## ordered Mg0.5Zn0.5O in P63mc, hexagonal, at 3 GPa
PET-MAD-S 1.6 (machine-learned potential) results
mean lattice thermal conductivity at 300 K: 38.60 W/(m K)
lattice thermal conductivity across the c axis at 300 K: 45.51 W/(m K)
lattice thermal conductivity along the c axis at 300 K: 24.77 W/(m K)
mean lattice thermal conductivity at 300 K with a single isotope of each element: 42.51 W/(m K)